formula, symmetry, system, method, result, expt.
LaInZnTe3, "Cmcm, no. 63", -, DFT-HSE06, calculated widest band gap in the vicinity of the Fermi level 1.659 eV; calculated energy separation between the highest filled and lowest empty states 1.659 eV, -
B-type Sc2O3, -, "Cr dopant on a Sc site (site 3 of 3), 1 out of 12", DD-RSH-CAM, calculated widest band gap in the vicinity of the Fermi level 6.582 eV; calculated energy separation between the highest filled and lowest empty states 6.582 eV; M_tot per cell 3 μB; largest atomic spin magnetic moment 2.941 μB, "undoped Sc2O3 (cubic, Ia-3): band gap = 6.0 eV"
Mg3ZnO4, C2/m, "neutral Zn vacancy, 32-atom cell", rev-vdW-DF2, calculated widest band gap in the vicinity of the Fermi level 2.820 eV; calculated energy separation between the highest filled and lowest empty states 0.000 eV, -
LiSc2BiO6, "R3, no. 146", -, HSE12, calculated widest band gap in the vicinity of the Fermi level 4.174 eV; calculated energy separation between the highest filled and lowest empty states 4.174 eV, -